1. calcium heptafluorotantalate (CaTaF7) (P21/m, #11): DFT-r2SCAN per-atom electron population of the occupied Ta(5d) states 2.0, centroid of the occupied Ta 5d PDOS (E_VBM = 0) -3.78 eV, per-atom electron population of the occupied F(2p) states 5.6, centroid of the occupied F 2p PDOS (E_VBM = 0) -1.98 eV
2. NaCeP2O7 (Pnma, #62): r²SCAN+U per-atom electron population of the occupied Ce(5d) states 1.1, centroid of the occupied Ce 5d PDOS (E_VBM = 0) -5.75 eV, per-atom electron population of the occupied Ce(4f) states 1.2, centroid of the occupied Ce 4f PDOS (E_VBM = 0) -0.26 eV, per-atom electron population of the occupied P(3p) states 1.1, centroid of the occupied P 3p PDOS (E_VBM = 0) -7.43 eV
3. Sr2Pt4Sn3Bi (P-4m2): DFT-r2SCAN per-atom electron population of the occupied Pt(5d) states 9.2, Pt 5d-band center vs. EF (occupied states) -3.37 eV, per-atom electron population of the occupied Sn(5s) states 1.5, Sn 5s-band center vs. EF (occupied states) -7.75 eV, per-atom electron population of the occupied Sn(5p) states 2.9, Sn 5p-band center vs. EF (occupied states) -3.35 eV
4. praseodymium bromide (PrBr3) (P63/m, #176): r²SCAN+rVV10 per-atom electron population of the occupied Pr(5d) states 1.7, per-atom electron population of the occupied Br(4p) states 5.4, centroid of the occupied Br 4p PDOS (E_VBM = 0) -1.59 eV
5. MgRhIrSi (F-43m, #216): DFT-r2SCAN per-atom electron population of the occupied Rh(4d) states 8.6, Rh 4d-band center vs. EF (occupied states) -3.66 eV, per-atom electron population of the occupied Ir(5d) states 8.4, Ir 5d-band center vs. EF (occupied states) -3.86 eV, per-atom electron population of the occupied Si(3p) states 3.0, Si 3p-band center vs. EF (occupied states) -5.58 eV
6. Ca6Rh2Sn (Immm, #71): DFT-r2SCAN per-atom electron population of the occupied Rh(4d) states 9.0, Rh 4d-band center vs. EF (occupied states) -1.95 eV, per-atom electron population of the occupied Sn(5s) states 1.7, Sn 5s-band center vs. EF (occupied states) -7.17 eV, per-atom electron population of the occupied Sn(5p) states 4.3, Sn 5p-band center vs. EF (occupied states) -1.72 eV
7. Am2TiO4 (I4/mmm): r²SCAN+U per-atom electron population of the occupied Am(6d) states 1.0, Am 6d-band center vs. EF (occupied states) -5.28 eV, per-atom electron population of the occupied Am(5f) states 6.7, Am 5f-band center vs. EF (occupied states) -0.49 eV, per-atom electron population of the occupied Ti(3d) states 2.0, Ti 3d-band center vs. EF (occupied states) -5.45 eV
8. Y5Ir4Cu (P4/mmm): DFT-r2SCAN per-atom electron population of the occupied Y(4d) states 2.1, Y 4d-band center vs. EF (occupied states) -2.70 eV, per-atom electron population of the occupied Ir(5d) states 8.1, Ir 5d-band center vs. EF (occupied states) -2.55 eV, per-atom electron population of the occupied Cu(3d) states 9.7, Cu 3d-band center vs. EF (occupied states) -3.01 eV
9. La3Ga4Ge4 (Immm, #71): DFT-r2SCAN per-atom electron population of the occupied Ga(4p) states 2.0, Ga 4p-band center vs. EF (occupied states) -3.91 eV, per-atom electron population of the occupied Ge(4s) states 1.3, Ge 4s-band center vs. EF (occupied states) -8.89 eV, per-atom electron population of the occupied Ge(4p) states 2.7, Ge 4p-band center vs. EF (occupied states) -3.55 eV
10. TlSrIO6 (P312, #149): DFT-r2SCAN per-atom electron population of the occupied O(2p) states 5.0, centroid of the occupied O 2p PDOS (E_VBM = 0) -2.15 eV
11. Y2PtSe (Cmcm): DFT-r2SCAN per-atom electron population of the occupied Y(4d) states 2.0, Y 4d-band center vs. EF (occupied states) -3.05 eV, per-atom electron population of the occupied Pt(5d) states 9.0, Pt 5d-band center vs. EF (occupied states) -3.45 eV, per-atom electron population of the occupied Se(4p) states 4.7, Se 4p-band center vs. EF (occupied states) -4.73 eV
12. NbPOCl8 (Pnma, #62): r²SCAN+rVV10 per-atom electron population of the occupied Nb(4d) states 2.9, centroid of the occupied Nb 4d PDOS (E_VBM = 0) -2.87 eV, per-atom electron population of the occupied P(3p) states 1.4, centroid of the occupied P 3p PDOS (E_VBM = 0) -6.04 eV, per-atom electron population of the occupied O(2p) states 4.9, centroid of the occupied O 2p PDOS (E_VBM = 0) -3.83 eV
13. V2IrB2 (Pnnm, #58): DFT-r2SCAN per-atom electron population of the occupied V(3d) states 3.9, V 3d-band center vs. EF (occupied states) -2.62 eV, per-atom electron population of the occupied Ir(5d) states 7.8, Ir 5d-band center vs. EF (occupied states) -4.36 eV, per-atom electron population of the occupied B(2p) states 2.7, B 2p-band center vs. EF (occupied states) -5.09 eV
14. Ca2BiAt (R-3m, #166): r²SCAN+rVV10 per-atom electron population of the occupied Bi(6s) states 1.8, centroid of the occupied Bi 6s PDOS (E_VBM = 0) -9.71 eV, per-atom electron population of the occupied Bi(6p) states 5.0, centroid of the occupied Bi 6p PDOS (E_VBM = 0) -1.03 eV, per-atom electron population of the occupied At(6p) states 5.7, centroid of the occupied At 6p PDOS (E_VBM = 0) -3.80 eV
15. double perovskite La2CuIrO6 (P-1, #2): r²SCAN+U per-atom electron population of the occupied Ir(5d) states 6.6, Ir 5d-band center vs. EF (occupied states) -3.76 eV, per-atom electron population of the occupied O(2p) states 4.9, O 2p-band center vs. EF (occupied states) -3.92 eV
16. RbUOBr4 (C2/m, #12): r²SCAN+rVV10 per-atom electron population of the occupied Rb(4p) states 6.0, centroid of the occupied Rb 4p PDOS (E_VBM = 0) -9.71 eV, per-atom electron population of the occupied U(6d) states 1.8, centroid of the occupied U 6d PDOS (E_VBM = 0) -3.19 eV, per-atom electron population of the occupied U(5f) states 2.7, centroid of the occupied U 5f PDOS (E_VBM = 0) -1.33 eV